Computed values

With rev-vdW-DF2//r²SCAN+rVV10, we obtain for the reaction GeH3Cl(g) → GeH3* + Cl* (dissociative adsorption; GeH3 goes to the Ge rest atom and Cl to the Ge adatom) at an adatom and the nearest rest atom (bare Ge and bare Ge) on clean Ge(111) 2×2 surface with Ge adatoms (1.66 nm² cell) (remark: r2SCAN+rVV10 missed its lab check on barriers) an activation barrier (from the adsorbed state) of 0.22 eV, a transition-state energy (relative to the separated reactants) of -0.13 eV, a reverse barrier of 1.02 eV and an overall barrier (largest rise from any state to a later one) of 0.22 eV.
Calculations on the etch step (*O)3Si(CH3) + Cl(g) → (*O)3Si(CH2•) + HCl(g) (Cl• taking H) on α-cristobalite SiO2(101) surface with 4.9 single silanols/nm² (1.63 nm² cell) with HSE06-D3(BJ)//r²SCAN+rVV10 (remark: this method missed its lab check on barriers; semilocal DFT tends to lower or remove radicals' barriers) yield an activation barrier (from the adsorbed state) of 0.05 eV and an overall barrier (largest rise from any state to a later one, desorption included) of 0.33 eV.
With RPBE//r²SCAN+rVV10, we obtain for the reaction N-Zr(NH2)(NMe2)2* + NH3 → N-Zr(NH2)2(NMe2)* + HNMe2 (co-reactant's ligand exchange; following N-H* + Zr(NMe2)4 → N-Zr(NMe2)3* + HNMe2 and then N-Zr(NMe2)3* + NH3 → N-Zr(NH2)(NMe2)2* + HNMe2; the grafted Zr is bonded to one NH and one NH2 of the surface) on (0001) face of β-Si3N4 bearing 6.0 NH2 and 6.0 NH per 100 Å² (1.50 nm² cell) (remark: r2SCAN+rVV10 missed its lab check on barriers) an activation barrier (from the adsorbed state) of 0.80 eV, a transition-state energy (relative to the separated reactants) of 0.54 eV, a reverse barrier (from the adsorbed products) of 0.52 eV and an overall barrier (largest rise from any state to a later one, desorption included) of 0.80 eV.
With HSE06-D3(BJ)//r²SCAN+rVV10, we obtain for the etch step (*Si)3SiBr + H2O(g) → (*Si)2SiBr(OH) + *SiH (H2O breaking the Si-Si back bond) on bromine-terminated silicon (111) with one Si-Br bond per top-layer atom (1.15 nm² cell) (remark: r2SCAN+rVV10 missed its lab check on barriers; a higher saddle may lie on the way) an activation barrier (from the adsorbed state) of 2.91 eV and an overall barrier (largest rise from any state to a later one) of 2.91 eV.
Calculations on the reaction O-ZnEt* + H2O → O-Zn(OH)* + C2H6 (co-reactant's ligand exchange; following O-H* + ZnEt2 → O-ZnEt* + C2H6; the grafted Zn is bonded to one O and two OH of the surface) on hydroxylated Al2O3(0001) of the α phase, with 15.3 bridging OH groups per nm² (1.37 nm² cell) with rev-vdW-DF2//r²SCAN+rVV10 (remark: r2SCAN+rVV10 missed its lab check on barriers; the reference surface relaxed to a lower form) yield an activation barrier (from the adsorbed state) of 1.42 eV, a transition-state energy (relative to the separated reactants) of 0.79 eV and a reverse barrier (from the adsorbed products) of 1.56 eV.
Calculations on the reaction O-BCl2* + H2O → O-BCl(OH)* + HCl (co-reactant's ligand exchange; following O-H* + BCl3 → O-BCl2* + HCl; the grafted B is bonded to one O and one OH of the surface) on amorphous InGaZnO4 surface with an OH density of 6.9 nm⁻² (1.16 nm² cell) with ωB97M-V//r²SCAN+rVV10 (remark: r2SCAN+rVV10 missed its lab check on barriers; one patch of a glass that a learned potential made; the barrier may be largely the molecule's release from another site; the saddle covers only part of the step; the saddle may be that of another motion; the starting surface has a lower form) yield an activation barrier (largest rise from a minimum to a saddle) of 0.65 eV and a transition-state energy (relative to the separated reactants) of -0.36 eV.
Calculations on the ligand transfer F* + TiCl4 → Cl* + TiFCl3, which hands Cl to a top Al atom (originally bonded to 5 F) on amorphous AlF3 (1.39 nm² cell) with RPBE//r²SCAN+rVV10 (remark: r2SCAN+rVV10 missed its lab check on barriers; a lower path may exist; one site of one small amorphous model; the barrier may be largely the molecule's release from another site) yield an activation barrier (from the adsorbed state) of 0.53 eV, a transition-state energy (relative to the separated reactants) of 0.62 eV, a reverse barrier (from the adsorbed products) of 0.14 eV and an overall barrier (largest rise from any state to a later one, desorption included) of 0.62 eV.
With RPBE//r²SCAN+rVV10, we obtain for the reaction H2O(g) → OH* + H* (dissociative adsorption; OH goes to the In atom and H to the Sb atom) at two bonded surface atoms (bare In and bare Sb) on unpassivated clean InSb(110) surface (1.80 nm² cell) (remark: r2SCAN+rVV10 missed its lab check on barriers) an activation barrier (from the adsorbed state) of 1.52 eV, a transition-state energy (relative to the separated reactants) of 1.20 eV and a reverse barrier of 0.46 eV.
With r²SCAN+rVV10, we obtain for the etch step *In + *OH + HCl(g) + H2O(g) → *In-Cl + H2O(g) + H2O(g) (HCl turning OH into H2O, with H2O as the proton's relay) on bixbyite In2O3(111) hydroxylated with 3.4 bridging OH nm⁻² (1.78 nm² cell) (remark: not checked against measurements; no saddle was found; the barrier from the intact adsorbed state is unknown) an activation barrier (from the start of the path) of 0.00 eV.
With RPBE//r²SCAN+rVV10, we obtain for the etch step (*Ge)GeCl3 + *Si-Cl → *Ge-*Si + GeCl4(g), where the two that stay were already bonded before the step (GeCl4 leaving, with a neighbour's Cl; once the site has reacted with 2 HCl) on Si0.5Ge0.5(100)-(2×1):Cl (one Cl per dimer atom) (at the Ge that starts bonded to Cl at 2.15, Cl at 2.15, Cl at 2.16 and Ge at 2.49 Å, whose 2.49 Å bond breaks, 1.22 nm² cell) (remark: r2SCAN+rVV10 missed its lab check on barriers; includes the strain of a crowded layer; one random arrangement of the alloy) an activation barrier of 0.46 eV.
Calculations on the reaction N2H4 → NH2* + NH2* (dissociative adsorption) on Ni(111) clean surface (0.83 nm² cell) with r²SCAN+rVV10 (remark: this method missed its lab check on barriers) yield an activation barrier (from the adsorbed state) of 0.64 eV, a transition-state energy (relative to the separated reactants) of -0.79 eV and a reverse barrier of 2.28 eV.
With r²SCAN+rVV10, we obtain for the reaction PH2C(CH3)3(g) → PHC(CH3)3* + H* (dissociative adsorption; PHC(CH3)3 goes to the In atom and H to the As atom) at a threefold atom at the trench's edge and the dimer atom that it bears (bare In and bare As) on clean (001) surface of InAs in the β2(2×4) structure (2.96 nm² cell) (remark: this method missed its lab check on barriers) an activation barrier (from the adsorbed state) of 1.28 eV, a transition-state energy (relative to the separated reactants) of 0.12 eV and a reverse barrier of 0.80 eV.
With HSE06-D3(BJ)//r²SCAN+rVV10, we obtain for the reaction SnH4(g) + H* → SnH3* + H2(g) (exchange with a surface group; the two bonds swap partners) at a surface Sn atom next to Ge on Ge(001)-(2×1):H (2.56 nm² cell) (remark: not checked against measurements) an activation barrier (from the adsorbed state) of 1.28 eV, a transition-state energy (relative to the separated reactants) of 0.90 eV, a reverse barrier (from the adsorbed products) of 1.90 eV and an overall barrier (largest rise from any state to a later one, desorption included) of 1.28 eV.
Calculations on the reaction SiHMe3 → SiMe3* + H* (dissociative adsorption) on Al(111) clean surface (1.10 nm² cell) with rev-vdW-DF2//r²SCAN+rVV10 (remark: r2SCAN+rVV10 missed its lab check on barriers) yield an activation barrier (from the adsorbed state) of 0.77 eV, a transition-state energy (relative to the separated reactants) of 0.37 eV, a reverse barrier of 0.34 eV and an overall barrier (largest rise from any state to a later one) of 0.77 eV.
Calculations on the reaction PH3(g) → PH2* + H* (dissociative adsorption; PH2 goes to the Ga atom and H to the Sb atom) at two bonded surface atoms (bare Ga and bare Sb) on unpassivated clean GaSb(110) surface (1.58 nm² cell) with HSE06-D3(BJ)//r²SCAN+rVV10 (remark: r2SCAN+rVV10 missed its lab check on barriers) yield an activation barrier (from the adsorbed state) of 1.53 eV, a transition-state energy (relative to the separated reactants) of 0.57 eV and a reverse barrier of 0.73 eV.
Calculations on the reaction H2(g) → H* + H* (dissociative adsorption; H goes to the N rest atom and H to the In adatom) at an adatom and the nearest rest atom (bare In and bare N) on clean InN(000-1) 2x2, In adatom model (1.30 nm² cell) with r²SCAN+rVV10 (remark: this method missed its lab check on barriers) yield an activation barrier (from the adsorbed state) of 0.24 eV, a transition-state energy (relative to the separated reactants) of 0.14 eV and a reverse barrier of 2.84 eV.
With HSE06-D3(BJ)//r²SCAN+rVV10, we obtain for the reaction HCl(g) → Cl* + H* (dissociative adsorption) at two atoms of one trimer (bare As and bare As) on bare GaAs(111)B surface in its (2×2) phase (1.66 nm² cell) (remark: r2SCAN+rVV10 missed its lab check on barriers; a lower path may exist) an activation barrier (from the adsorbed state) of 1.48 eV, a transition-state energy (relative to the separated reactants) of 1.08 eV and a reverse barrier of 0.07 eV.
Calculations on the etch step *TiCl + HCl(g) → *TiCl-Cl + H (on 1 O) (HCl splitting its H-Cl bond; once the site has reacted with 1 HCl) on bare anatase TiO2(001) (1.28 nm² cell) with rev-vdW-DF2//r²SCAN+rVV10 (remark: not checked against measurements; a barrierless path may exist; a higher saddle may lie on the way; the saddle covers only a later part of the step; the surface is metastable, as it has a lower form) yield an activation barrier (from the adsorbed state) of 0.37 eV, a transition-state energy (relative to the separated reactants) of 0.09 eV and an overall barrier (largest rise from any state to a later one) of 0.37 eV.